Computed values

Within PET-OMat-S (machine-learned potential), VMnC<sub>2</sub> (space group Amm2, #38) is found to have a volume of 8.1 Å³ per atom.
Within DFT-PBE, AgCaAs (space group P6<sub>3</sub>/mmc, #194) is found to have a density of 5.387 g/cm³, a mean distance to the nearest neighbour of 2.814 Å, a lattice constant a of 4.494 Å, a lattice constant c of 7.856 Å and a mean distance from the Ca site to its 12 nearest neighbours of 3.254 Å.
NbLiTeO<sub>6</sub> (space group R3, #146) was studied in DFT-PBE, where its elastic constant C33 equals 245.4 GPa, its elastic constant C44 equals 116.4 GPa, its Poisson's ratio (Hill average) equals 0.169, its longitudinal speed of sound in a polycrystal equals 6.752 km/s, its transverse speed of sound in a polycrystal equals 4.261 km/s and its elastic Debye temperature equals 614.0 K.
Within DFT (LDA), MnIr (space group P4/mmm, #123) (remark: doubtful) is found to have a net moment of 0.35 μB per atom.